Computed values

| compound | symmetry | system | functional | result |
|---|---|---|---|---|
| BeCd3S2Se2 | Cmm2 | - | PBEsol+SOC | mean electron effective mass 0.14 electron masses |
| IrCu | R-3m | - | DFT-PBE | volume 13.5 Å³ per atom |
| ordered Ba0.5Sr0.5TiO3 | Pm | - | MACE-MPA-0 (machine-learned potential) | volume 12.9 Å³ per atom |
| MoO3 | - | free-standing 2D crystal, isotropic in-plane strain of -1.5% | DFT-HSE06 | calculated band gap 2.58 eV |
| TiN | - | - | LDA (VWN) | density of states within about 0.2 eV of the Fermi level 0.406 states/eV per atom; mean Fermi velocity 7.269 10⁵ m/s |
| Ba2CuWO6 | Fm-3m | +1.2% shear strain between [110] and [001] | DFT (LDA) | density of states within about 0.2 eV of the Fermi level 0.393 states/eV per atom; largest spin moment on one atom 0.000 μB |
| ordered Ga0.5Al0.5P0.5Sb0.5 | R3m | - | DFT-PBEsol | lattice constant a 4.098 Å; lattice constant c 40.33 Å; density 4.237 g/cm³; mean distance to the nearest neighbour 2.459 Å |
| RuOS | Cmmm | - | PBE+U | density of states within about 0.2 eV of the Fermi level 0.682 states/eV per atom |